Simulation summary

HSE06 on r2SCAN+rVV10 geometries predicts that polar orthorhombic (Pca21) HfO2 with Ca on 6.25% of the cation sites and compensating vacancies on 3.12% of the O sites (+2% biaxial strain relative to the polar phase's (111) plane, lowest-energy orientation for this phase, one Hf30Ca2O62 SQS cell) (remark: not checked against measurements) has a ΔE relative to the polar Pca2_1 film of 0.0 meV per formula unit.
LDA predicts that antipolar orthorhombic (Pbca) ZrO2 with Ga on 6.25% of the cation sites and compensating vacancies on 1.56% of the O sites (clamped to the polar phase's (001) plane at -3% biaxial strain, in its own lowest orientation, one quasi-random Zr30Ga2O63 cell) (remark: not checked against measurements) has a ΔE relative to the polar Pca2_1 film of -67.2 meV per formula unit.
HSE06 on r2SCAN+rVV10 geometries predicts that antipolar orthorhombic (Pbca) ZrO2 (clamped to the polar phase's (011) plane at +1% biaxial strain, in its own lowest orientation) (remark: not checked against measurements) has a ΔE relative to the polar Pca2_1 film of 0.0 meV per formula unit.
GGA-PBEsol predicts that polar orthorhombic (Pca21) HfO2 with Mg on 6.25% of the cation sites and compensating vacancies on 3.12% of the O sites (+2% biaxial strain relative to the polar phase's (111) plane, lowest-energy orientation for this phase, one Hf30Mg2O62 SQS cell) (remark: not checked against measurements) has a ΔE relative to the polar Pca2_1 film of -0.2 meV per formula unit.
r2SCAN+rVV10 gives HfO2 in the tetragonal P42/nmc structure with Sc replacing 6.25% of the cations, charge-balanced by vacancies on 1.56% of the O sites (-2% biaxial strain relative to the polar phase's (111) plane, lowest-energy orientation for this phase, one Hf30Sc2O63 SQS cell) (remark: this method missed its lab check; the tetragonal cell is distorted, and is tetragonal only on average) a ΔE relative to the polar Pca2_1 film of 24.5 meV per formula unit.
LDA predicts that La-Nb co-doped m-ZrO2 (P21/c), 6.25 cat% La and 6.25 cat% Nb (0% biaxial strain relative to the polar phase's (001) plane, lowest-energy orientation for this phase, one Zr28La2Nb2O64 SQS cell) (remark: not checked against measurements) has a ΔE relative to the polar Pca2_1 film of -15.7 meV per formula unit.
GGA-PBEsol gives vacancy-compensated Y-doped ZrO2 (monoclinic, P21/c) with 12.5% Y on cation sites and 3.12% vacancies on O sites (+2% biaxial strain relative to the polar phase's (001) plane, lowest-energy orientation for this phase, one Zr28Y4O62 SQS cell) (remark: not checked against measurements; a more distorted form of the stress-free polar phase is lower) a ΔE relative to the polar Pca2_1 film of -72.4 meV per formula unit.
r2SCAN+rVV10 predicts that polar orthorhombic (Pca21) Hf0.5Zr0.5O2 with Er on 6.25% of the cation sites and compensating vacancies on 1.56% of the O sites (+2% biaxial strain relative to the polar phase's (111) plane, lowest-energy orientation for this phase, one Hf15Zr15Er2O63 SQS cell) (remark: not checked against measurements) has a ΔE relative to the polar Pca2_1 film of 0.0 meV per formula unit.
GGA-PBEsol predicts that HfO2 in the tetragonal P42/nmc structure with Sr replacing 6.25% of the cations, charge-balanced by vacancies on 3.12% of the O sites (+2% biaxial strain relative to the polar phase's (111) plane, lowest-energy orientation for this phase, one Hf30Sr2O62 SQS cell) (remark: the same calculation in r2SCAN+rVV10 missed its lab check; the polar phase is strongly distorted; the tetragonal cell is distorted, and is tetragonal only on average) has a ΔE relative to the polar Pca2_1 film of -14.5 meV per formula unit.
r2SCAN+rVV10 gives ZrO2 in the tetragonal P42/nmc phase with 12.5% titanium substitution on the cation sublattice (-2% biaxial strain relative to the polar phase's (111) plane, lowest-energy orientation for this phase, one Zr28Ti4O64 SQS cell) (remark: this method missed its lab check; the tetragonal cell is distorted, and is tetragonal only on average) a ΔE relative to the polar Pca2_1 film of -16.0 meV per formula unit.
r²SCAN predicts that tetragonal (P42/nmc) HfO2 with Ti on 12.5% of the cation sites (clamped to the polar phase's (001) plane at 0% biaxial strain, in its own lowest orientation, one quasi-random Hf28Ti4O64 cell) (remark: the same calculation in r2SCAN+rVV10 missed its lab check; the tetragonal cell is distorted, and is tetragonal only on average) has a ΔE relative to the polar Pca2_1 film of 33.6 meV per formula unit.
LDA predicts that antipolar orthorhombic (Pbca) Hf0.5Zr0.5O2 (clamped to the polar phase's (011) plane at 0% biaxial strain, in its own lowest orientation, one quasi-random Hf16Zr16O64 cell) (remark: not checked against measurements) has a ΔE relative to the polar Pca2_1 film of -15.6 meV per formula unit.
LDA predicts that polar orthorhombic (Pca21) Hf0.5Zr0.5O2 with Sr on 3.12% of the cation sites and compensating vacancies on 1.56% of the O sites (0% biaxial strain relative to the polar phase's (111) plane, lowest-energy orientation for this phase, one Zr16Hf15SrO63 SQS cell) (remark: not checked against measurements) has a ΔE relative to the polar Pca2_1 film of 0.0 meV per formula unit.
r²SCAN gives polar orthorhombic (Pca21) HfO2 with Y on 6.25% of the cation sites and compensating vacancies on 1.56% of the O sites (-1% biaxial strain relative to the polar phase's (111) plane, lowest-energy orientation for this phase, one Hf30Y2O63 SQS cell) (remark: not checked against measurements) a ΔE relative to the polar Pca2_1 film of -0.1 meV per formula unit.
LDA gives polar orthorhombic (Pca21) Hf0.5Zr0.5O2 with Ba on 3.12% of the cation sites and compensating vacancies on 1.56% of the O sites (+3% biaxial strain relative to the polar phase's (111) plane, lowest-energy orientation for this phase, one Zr16Hf15BaO63 SQS cell) (remark: not checked against measurements) a ΔE relative to the polar Pca2_1 film of 0.0 meV per formula unit.
GGA-PBEsol gives monoclinic (P21/c) HfO2 with Nd on 6.25% of the cation sites and compensating vacancies on 1.56% of the O sites (clamped to the polar phase's (001) plane at -2% biaxial strain, in its own lowest orientation, one quasi-random Hf30Nd2O63 cell) (remark: not checked against measurements) a ΔE relative to the polar Pca2_1 film of -26.0 meV per formula unit.
GGA-PBEsol predicts that Hf0.5Zr0.5O2 in the tetragonal P42/nmc structure with Ba replacing 6.25% of the cations, charge-balanced by vacancies on 3.12% of the O sites (-2% biaxial strain relative to the polar phase's (001) plane, lowest-energy orientation for this phase, one Hf15Zr15Ba2O62 SQS cell) (remark: the same calculation in r2SCAN+rVV10 missed its lab check; the tetragonal cell is distorted, and is tetragonal only on average) has a ΔE relative to the polar Pca2_1 film of -4.3 meV per formula unit.
r²SCAN gives Hf0.5Zr0.5O2 in the tetragonal P42/nmc phase with 6.25% tin substitution on the cation sublattice (-2% biaxial strain relative to the polar phase's (111) plane, lowest-energy orientation for this phase, one Hf15Zr15Sn2O64 SQS cell) (remark: the same calculation in r2SCAN+rVV10 missed its lab check; the tetragonal cell is distorted, and is tetragonal only on average) a ΔE relative to the polar Pca2_1 film of 14.3 meV per formula unit.
r²SCAN predicts that antipolar orthorhombic (Pbca) ZrO2 with Sn on 6.25% of the cation sites (clamped to the polar phase's (001) plane at +2% biaxial strain, in its own lowest orientation, one quasi-random Zr30Sn2O64 cell) (remark: not checked against measurements) has a ΔE relative to the polar Pca2_1 film of -0.4 meV per formula unit.
LDA predicts that ZrO2 (Pca2₁) doped with Ce at 12.5% of the cation sublattice (0% biaxial strain relative to the polar phase's (001) plane, lowest-energy orientation for this phase, one Zr28Ce4O64 SQS cell) (remark: not checked against measurements) has a ΔE relative to the polar Pca2_1 film of 0.0 meV per formula unit.
HSE06 on r2SCAN+rVV10 geometries predicts that Sr:ZrO2 in the antipolar Pbca phase, 6.25 cation% Sr, with compensating V_O on 3.12% of O sites (+2% biaxial strain relative to the polar phase's (001) plane, lowest-energy orientation for this phase, one Zr30Sr2O62 SQS cell) (remark: not checked against measurements) has a ΔE relative to the polar Pca2_1 film of -21.9 meV per formula unit.
r2SCAN+rVV10 predicts that Ti:HfO2 in the non-polar Pbcn phase, 6.25% Ti on cation sites (+1% biaxial strain relative to the polar phase's (001) plane, lowest-energy orientation for this phase, one Hf30Ti2O64 SQS cell) (remark: not checked against measurements) has a ΔE relative to the polar Pca2_1 film of 88.6 meV per formula unit.
HSE06 on r2SCAN+rVV10 geometries gives ZrO2 in the tetragonal P42/nmc structure with Al replacing 12.5% of the cations, charge-balanced by vacancies on 3.12% of the O sites (-2% biaxial strain relative to the polar phase's (001) plane, lowest-energy orientation for this phase, one Zr28Al4O62 SQS cell) (remark: the same calculation in r2SCAN+rVV10 missed its lab check; the polar phase is strongly distorted; the tetragonal cell is distorted, and is tetragonal only on average) a ΔE relative to the polar Pca2_1 film of -27.6 meV per formula unit.
r²SCAN gives Y:Hf0.5Zr0.5O2 in the antipolar Pbca phase, 12.5 cation% Y, with compensating V_O on 3.12% of O sites (-2% biaxial strain relative to the polar phase's (001) plane, lowest-energy orientation for this phase, one Hf14Zr14Y4O62 SQS cell) (remark: not checked against measurements) a ΔE relative to the polar Pca2_1 film of -30.6 meV per formula unit.